[r2SCAN] B6P5N (P31m, #157) (remark: doubtful: it includes the strain energy of another functional's geometry): energy of mixing ΔE_mix (reference states: BN and BP, both in space group P63mc) = 188.7 meV per atom